When Au in an interstitial position (Au_{i}) in monoclinic HfO2 (N↑ − N↓ equivalent to 0 μB at q = +3 and 1 μB at q = +2) is calculated with HSE06 (remark: one charge is never the lowest (negative U)), the generalized coordinate change ΔQ, charge states +3/+2 is 2.17 amu^½ Å and the maximum ionic displacement between the +3 and +2 charge states is 0.13 angstrom.

We ran DD-r²SCAN on a vacancy of Si next to interstitial F in diamond cubic Si in Fd-3m (net spin 1 μB at charge 0 and 2 μB at charge -1) (remark: the spin is unsure) and found that its generalized coordinate change ΔQ, charge states 0/-1 is 2.82 amu^½ Å and its maximum ionic displacement between the 0 and -1 charge states is 0.24 angstrom.

When interstitial F in zinc-blende SiGe in F-43m (an ordered alloy, net spin 0 μB at charge +1 and 1 μB at charge 0) is calculated with r2SCAN (remark: the same atoms are lower as another defect; one charge is never the lowest (negative U)), the generalized coordinate change ΔQ, charge states +1/0 is 3.00 amu^½ Å and the maximum ionic displacement between the +1 and 0 charge states is 0.29 angstrom.

When a defect pair of P replacing Si and H in an interstitial position (P_{Si}–H_{i}) in beta-Si3N4 (N↑ − N↓ equivalent to 0 μB at q = 0 and 1 μB at q = -1) is calculated with HSE06 (remark: it has rearranged away from the named sites; one charge is never the lowest (negative U)), the generalized coordinate change ΔQ, charge states 0/-1 is 3.04 amu^½ Å and the maximum ionic displacement between the 0 and -1 charge states is 0.44 angstrom.

We ran r2SCAN on W replacing Zr (W_{Zr}) in monoclinic ZrO2 in P2_1/c (N↑ − N↓ equivalent to 2 μB at q = 0 and 3 μB at q = -1) and found that its generalized coordinate change ΔQ, charge states 0/-1 is 3.59 amu^½ Å and its maximum ionic displacement between the 0 and -1 charge states is 0.33 angstrom.

We ran HISS on a Si vacancy (V_{Si}) in 3C-SiC (N↑ − N↓ equivalent to 1 μB at q = +1 and 0 μB at q = 0) (remark: the same atoms are lower as another defect; may be a broken-symmetry spin state; the spin is unsure) and found that its generalized coordinate change ΔQ, charge states +1/0 is 0.81 amu^½ Å and its maximum ionic displacement between the +1 and 0 charge states is 0.14 angstrom.

When vacant O site near the boundary between non-crystalline HfO2 and non-crystalline Al2O3 (z = 3.1 Å into a-Al2O3 (z = 0 at interface 2), bonding neighbors: 3 Al) is calculated with HSE06 (remark: one site in one model; the defect moves or rebonds away from this site; not converged with the cell's size; a lower structure may be missing; this method missed its lab check; includes rebonding), the offset ΔQ of the potential energy minima in the configuration coordinate diagram, +2/0 is 12.3 amu^½ Å.

When a defect pair of Cd replacing Ga and a N vacancy (Cd_{Ga}–V_{N}) in wurtzite GaN (N↑ − N↓ equivalent to 0 μB at q = +2 and 1 μB at q = +1) is calculated with HSE06 (remark: one charge is never the lowest (negative U)), the generalized coordinate change ΔQ, charge states +2/+1 is 4.61 amu^½ Å and the maximum ionic displacement between the +2 and +1 charge states is 0.30 angstrom.

We ran r2SCAN on S on O's site in α-Al2O3 in R-3c (net spin 1 μB at charge +3 and 0 μB at charge +2, in a metastable form at charge +2) (remark: it has rearranged away from the named sites; one charge is never the lowest (negative U)) and found that its generalized coordinate change ΔQ, charge states +3/+2 is 6.50 amu^½ Å and its maximum ionic displacement between the +3 and +2 charge states is 0.79 angstrom.

We ran HISS on Os replacing Ga (Os_{Ga}) in InGaZnO4 in P2/m (cation-ordered cell, M = 1 μB at charge +2, M = 0 μB at charge +1) (remark: the spin is unsure) and found that its generalized coordinate change ΔQ, charge states +2/+1 is 2.01 amu^½ Å and its maximum ionic displacement between the +2 and +1 charge states is 0.10 angstrom.

We ran HSE06 on an O vacancy near the interface of amorphous Al2O3 on β-Ga2O3(-201) (6.0 Å into the β-Ga2O3 from interface 2, at a site bonded to 4 Ga) (remark: one site in one model; this method missed its lab check; includes rebonding) and found that its offset ΔQ of the potential energy minima in the configuration coordinate diagram, +2/0 is 14.4 amu^½ Å.

We ran HSE06 on interstitial C near the interface of SiO2 on 4H-SiC(11-20) (4.7 Å into the amorphous SiO2 from interface 1, bonded to 2 O + 1 Si at charge +2, bonded to 1 O + 2 Si at charge -2) (remark: one site in one model; includes a wider rearrangement of the stack; not converged with the cell's size; this method missed its lab check; includes rebonding) and found that its offset ΔQ of the potential energy minima in the configuration coordinate diagram, +2/0 is 20.7 amu^½ Å.